First-principles data

The recoil ejection of InF from the surface of OH-terminated a-InGaZnO4, reconstructed, with 3.4 F/nm² substituted for OH (simulated at 0 K in a 1.16 nm² cell, one trajectory: InF (4 In-O and 1 In-F bonds to the surface, In 1.99 Å below the highest atom) kicked as a whole along the outward normal with 8.959 eV, the departing fragment being the kicked atoms plus any ligands held on them, less any that have broken away) was studied in r2SCAN molecular dynamics (remark: may be off, as the trajectory didn't conserve energy well; a learned potential made the glass), where its drag-back force on the escaping fragment at 14.8 fs equals 3.40 eV/Å, its drag-back force on the escaping fragment at 31.3 fs equals 3.19 eV/Å, its drag-back force on the escaping fragment at 47.8 fs equals 3.12 eV/Å, its drag-back force on the escaping fragment at 70.3 fs equals 2.94 eV/Å, its drag-back force on the escaping fragment at 95.8 fs equals 2.20 eV/Å and its drag-back force on the escaping fragment at 133.3 fs equals 1.87 eV/Å.
Within r2SCAN molecular dynamics, the recoil ejection of SiF(OH) from the surface of α-cristobalite SiO2(101) with 4.9 F per nm², after adding 0.6 HF per nm² (17.18 eV recoil of SiF(OH) as a whole along the outward surface normal, 2 Si-O bonds to the surface, Si 1.47 Å below the highest atom, 1.63 nm² cell, 0 K, single trajectory, departing fragment = kicked atoms plus any ligands still attached, minus any atoms that broke away) is found to have a drag-back force on the escaping fragment at 7.5 fs of 8.57 eV/Å, a drag-back force on the escaping fragment at 16.77 fs of 9.50 eV/Å, a drag-back force on the escaping fragment at 26.88 fs of 9.20 eV/Å, a drag-back force on the escaping fragment at 44.05 fs of 2.44 eV/Å and a drag-back force on the escaping fragment at 74.57 fs of -1.71 eV/Å.